{"formula": "B14.6Si13.8Al13.3O36.2N22.2 glass", "xc": "r²SCAN+rVV10", "remark": "a learned potential made the glass", "density [g/cm³]": 2.572, "Young's modulus [GPa]": 115.735, "mean coordination of the cations": 3.762, "mean bond length [Å]": 1.668, "formation energy [eV/atom]": -2.118}